We ran HSE06 on Ti3PdPt2Ge3 (P3m1) and found that its calculated minimum direct band gap is 1.98 eV.